Calculated properties

Cu2HgSiSe3S (Cm), self-trapped hole
functional: DFT-r2SCAN
remark: no self-trapped carrier was found
trapping energy: 0.00 eV

orthorhombic CaNb2O4 (Pbcm), self-trapped electron
functional: DFT-r2SCAN
remark: no self-trapped carrier was found
trapping energy: 0.00 eV

MgCN2 (P63/mmc), self-trapped hole
functional: DFT-r2SCAN
trapping energy: 0.22 eV
level above valence band: 0.92 eV
distortion energy: 0.70 eV

luzonite-type In3GaAs4 (P-43m), self-trapped electron
functional: r²SCAN+rVV10
remark: no self-trapped carrier was found
trapping energy: 0.00 eV

orthorhombic Cd2ZnSe3 (Imm2), self-trapped electron
functional: r²SCAN+rVV10
remark: no self-trapped carrier was found
trapping energy: 0.00 eV

stibnite-type BiSbSe3, self-trapped electron
functional: r²SCAN+rVV10
remark: no self-trapped carrier was found
trapping energy: 0.00 eV

orthorhombic Ba2CaF6 (Immm), self-trapped hole
functional: DFT-r2SCAN
trapping energy: 2.13 eV
level above valence band: 4.73 eV
distortion energy: 2.60 eV

BeSnP2 (I-42d), self-trapped electron
functional: DFT-r2SCAN
remark: no self-trapped carrier was found
trapping energy: 0.00 eV

monoclinic InGa2Te3 (C2/m), self-trapped hole
functional: r²SCAN+rVV10
remark: no self-trapped carrier was found
trapping energy: 0.00 eV

Os2Si3 (Pbcn), self-trapped hole
functional: DFT-r2SCAN
remark: no self-trapped carrier was found
trapping energy: 0.00 eV

YCuOSe (P4/nmm), self-trapped electron
functional: DFT-r2SCAN
remark: no self-trapped carrier was found
trapping energy: 0.00 eV

weberite-type calcium pyroantimonate, self-trapped hole
functional: DFT-r2SCAN
trapping energy: 0.66 eV
level above valence band: 1.93 eV
distortion energy: 1.27 eV
hopping barrier: 0.24 eV

monoclinic aluminum tantalate (C2/m), self-trapped electron
functional: DFT-r2SCAN
trapping energy: 0.38 eV
level below conduction band: 1.28 eV
distortion energy: 0.90 eV
hopping barrier: 0.12 eV

monoclinic Tl4SiS4 (Cc), self-trapped hole
functional: r²SCAN+rVV10
remark: no self-trapped carrier was found
trapping energy: 0.00 eV

trigonal SrCa2P2 (P-3m1), self-trapped electron
functional: r²SCAN+rVV10
remark: no self-trapped carrier was found
trapping energy: 0.00 eV

orthorhombic Ag3AsSe4 (Pmn2_1), self-trapped electron
functional: r²SCAN+rVV10
remark: no self-trapped carrier was found
trapping energy: 0.00 eV